formula	symmetry	method	transverse sound velocity vt of the polycrystalline aggregate [km s⁻¹]	Debye temperature ΘD from the average sound velocity [K]
Ga3AlAs4	P-4m2	GGA-PBEsol	2.939	343.1